DFT results

compound & system & theory & remark & result \\
\hline
subsurface interstitial H under the Rh(110) surface & 1.6 H atoms/nm², most stable site 2.15 to 4.3 Å deep & rev-vdW-DF2 & - & vibrational frequency of H in the fixed host (lowest of three modes) 630 cm⁻¹; vibrational frequency of H in the fixed host (middle of three modes) 649 cm⁻¹; vibrational frequency of H in the fixed host (highest of three modes) 660 cm⁻¹ \\
hydrogen atom adsorbed on the (111) surface of copper & H coverage 15.8 atoms/nm² (8 per cell), most weakly bound adatom at its most stable site, the rest staying adsorbed & rev-vdW-DF2 & - & vibrational frequency of H in the fixed host (lowest of three modes) 943 cm⁻¹; vibrational frequency of H in the fixed host (middle of three modes) 1041 cm⁻¹; vibrational frequency of H in the fixed host (highest of three modes) 1116 cm⁻¹ \\
transition state for diffusion of H into the stepped Ru(10-15) surface & 1.0 H atoms per nm², between the lowest-energy surface and subsurface (depth ≤ 2.15 Å) sites & rev-vdW-DF2 & - & vibrational frequency of H in the fixed host (lower of two modes across the path) 1534 cm⁻¹; vibrational frequency of H in the fixed host (higher of two modes across the path) 1689 cm⁻¹ \\
subsurface interstitial H under the Ru/Si-terminated CsCl-type RuSi(110) surface & areal hydrogen concentration 1.4 nm⁻², lowest-energy configuration with the atom in the first 2.15 Å below the surface & rev-vdW-DF2 & - & vibrational frequency of H in the fixed host (lowest of three modes) 369 cm⁻¹; vibrational frequency of H in the fixed host (middle of three modes) 789 cm⁻¹; vibrational frequency of H in the fixed host (highest of three modes) 896 cm⁻¹ \\
hydrogen atom adsorbed on the (111) surface of platinum & H coverage 14.8 atoms/nm² (7 per cell), most weakly bound adatom at its most stable site, the rest staying adsorbed & rev-vdW-DF2 & - & vibrational frequency of H in the fixed host (lowest of three modes) 622 cm⁻¹; vibrational frequency of H in the fixed host (middle of three modes) 627 cm⁻¹; vibrational frequency of H in the fixed host (highest of three modes) 1129 cm⁻¹ \\
transition state for diffusion of H into the Si-terminated C54-TiSi2(111) surface & axes a < b < c, 1.5 H atoms/nm², between its most stable site on the surface and that up to 2.15 Å deep & rev-vdW-DF2 & the clean surface is partly reconstructed & vibrational frequency of H in the fixed host (lower of two modes across the path) 1189 cm⁻¹; vibrational frequency of H in the fixed host (higher of two modes across the path) 1584 cm⁻¹ \\
an extra H atom in amorphous Ta36Si14N50 & in one cell, at the most stable site, with nearby atoms Ta 1.85, Ta 1.86, N 2.39 Å away & r²SCAN & a learned potential made the glass & vibrational frequency of H in the fixed host (lowest of three modes) 936 cm⁻¹; vibrational frequency of H in the fixed host (middle of three modes) 1305 cm⁻¹; vibrational frequency of H in the fixed host (highest of three modes) 1652 cm⁻¹ \\
saddle point for H migration into the Al/Rh-terminated (110) surface of RhAl & 10.6 H/nm² (8/cell), weakest-bound adatom, surface ↔ subsurface (≤ 2.15 Å deep), most stable site of each, rest on the surface & rev-vdW-DF2 & rough, as the saddle is mainly a motion of other atoms & vibrational frequency of H in the fixed host (lower of two modes across the path) 976 cm⁻¹; vibrational frequency of H in the fixed host (higher of two modes across the path) 1449 cm⁻¹ \\